Computed values

Compound	Space group	System	Functional	Remark	Density of states N(E) averaged over approximately E_F ± 0.2 eV [states/eV per atom]	Electron spin polarization in an energy window around E_F [%]
iron zirconium germanide (Fe6ZrGe4)	No. 166	(0001) slab, thickness t = 6.6 Å	SOGGA	not the ground state; doubtful	0.988	-10.39